Calculations on Ag1 As1 Ir1 O6 (P-31c, trigonal) with hybrid DFT (HSE06) yield a theoretical Eg (direct) of 0.26 eV.

Calculations on Rb3GdSi2O7 (P63/mmc) with hybrid DFT (HSE06) yield a theoretical Eg (direct) of 5.27 eV.

Calculations on RbNa2CrO4 (I-42m) with hybrid DFT (HSE06) yield a theoretical Eg (direct) of 2.58 eV.

With hybrid DFT (HSE06), we obtain for K2Te2O7 (Imma) a theoretical Eg (direct) of 2.45 eV, a theoretical Eg^SOC of 2.28 eV and a theoretical smallest direct gap including spin–orbit coupling (SOC) of 2.46 eV.

With DFT (r2SCAN), we obtain for Bi1 F5 K2 (Pnma, orthorhombic) a theoretical Eg (direct) of 5.29 eV and a theoretical Eg^SOC of 4.61 eV.

Calculations on Mn2OF3 (Cmcm) with r2SCAN+U yield a theoretical Eg (direct) of 0.62 eV.

With hybrid DFT (HSE06), we obtain for KZnGaCl4 (P21/m) a theoretical Eg (direct) of 5.01 eV and a theoretical Eg^SOC of 4.76 eV.

With hybrid DFT (HSE06), we obtain for In3 Pm2 Tb1 Te6 (C2/m, monoclinic) (remark: 4f levels left out) a theoretical Eg (direct) of 1.07 eV.

With r2SCAN+rVV10, we obtain for Bi2 Fr2 Pd1 (Cmcm, orthorhombic) a theoretical Eg (direct) of 0.91 eV, a theoretical Eg^SOC of 0.62 eV and a theoretical smallest direct gap including spin–orbit coupling (SOC) of 0.78 eV.

Calculations on Br8 K1 Na2 Nb1 (P-1, triclinic) with hybrid DFT (HSE06) yield a theoretical Eg (direct) of 1.63 eV and a theoretical Eg^SOC of 1.56 eV.

With hybrid DFT (HSE06), we obtain for Cs2 K3 O6 Os1 (C2/m, monoclinic) a theoretical Eg (direct) of 1.46 eV.

With hybrid DFT (HSE06), we obtain for Cl12 Fe1 Sc7 (R-3, rhombohedral) a theoretical Eg (direct) of 0.52 eV.

With r2SCAN+rVV10, we obtain for RbAgCu2Br4 (I222) a theoretical Eg (direct) of 2.60 eV.

Calculations on C4H32N2O20P4Zn (P-1, triclinic) with hybrid DFT (HSE06) yield a theoretical Eg (direct) of 7.20 eV and a theoretical Eg^SOC of 7.20 eV.

Calculations on juangodoyite Na2Cu(CO3)2 (P21/c, monoclinic) with r2SCAN+U yield a theoretical Eg (direct) of 2.53 eV.

Calculations on Ag2 S6 Sc2 Ti1 (P-31m, trigonal) with hybrid DFT (HSE06) yield a theoretical Eg (direct) of 1.68 eV and a theoretical Eg^SOC of 1.24 eV.

With hybrid DFT (HSE06), we obtain for Ag14 Mn2 Te9 (P-1, triclinic) a theoretical Eg (direct) of 0.67 eV.

Calculations on Cu2 Mn1 S4 Ti1 (I-42m, tetragonal) with hybrid DFT (HSE06) yield a theoretical Eg (direct) of 1.93 eV.

Calculations on Li3W(PO4)2 (C2/m) with hybrid DFT (HSE06) yield a theoretical Eg (direct) of 3.67 eV.

Calculations on Br6 Sn1 Tc1 (C2/m, monoclinic) with hybrid DFT (HSE06) yield a theoretical Eg (direct) of 1.36 eV.

With hybrid DFT (HSE06), we obtain for F4 La1 Rb1 (P4/mmm, tetragonal) a theoretical Eg (direct) of 8.94 eV and a theoretical Eg^SOC of 8.53 eV.

With hybrid DFT (HSE06), we obtain for C14H30N8O4Pt (P-1, triclinic) a theoretical Eg (direct) of 3.62 eV, a theoretical Eg^SOC of 3.48 eV and a theoretical smallest direct gap including spin–orbit coupling (SOC) of 3.53 eV.

With hybrid DFT (HSE06), we obtain for Ca5 Mn4 O9 (Cm, monoclinic) a theoretical Eg (direct) of 3.92 eV.

With hybrid DFT (HSE06), we obtain for Sr11InP9 (Iba2) a theoretical Eg (direct) of 2.03 eV and a theoretical Eg^SOC of 2.02 eV.

Calculations on Bi2 Sb1 Se6 Tl3 (C2/m, monoclinic) with r2SCAN+rVV10 yield a theoretical Eg (direct) of 0.15 eV and a theoretical Eg^SOC of 0.18 eV.

With hybrid DFT (HSE06), we obtain for In1 La1 O1 P1 (R-3m, rhombohedral) a theoretical Eg (direct) of 2.41 eV and a theoretical Eg^SOC of 2.41 eV.

With DFT (r2SCAN), we obtain for Ca1 Ga2 O12 Se4 (P-1, triclinic) a theoretical Eg (direct) of 4.71 eV.

With hybrid DFT (HSE06), we obtain for Ca3 N2 O1 Zn1 (P4/mmm, tetragonal) a theoretical Eg (direct) of 2.20 eV and a theoretical Eg^SOC of 1.47 eV.

Calculations on FrAu3Se2 (P-3m1) with r2SCAN+rVV10 yield a theoretical Eg (direct) of 2.29 eV, a theoretical Eg^SOC of 1.91 eV and a theoretical smallest direct gap including spin–orbit coupling (SOC) of 1.96 eV.

Calculations on Cl8 Mg1 Rb3 Tl3 (R-3m, rhombohedral) with hybrid DFT (HSE06) yield a theoretical Eg (direct) of 4.80 eV, a theoretical Eg^SOC of 4.55 eV and a theoretical smallest direct gap including spin–orbit coupling (SOC) of 4.55 eV.

Calculations on C2H12F6N2Si (Pnnm, orthorhombic) with r2SCAN+rVV10 yield a theoretical Eg (direct) of 7.87 eV.

Calculations on Ba2 Fe1 Nb1 O6 (P63/mmc, hexagonal) with hybrid DFT (HSE06) yield a theoretical Eg (direct) of 2.76 eV.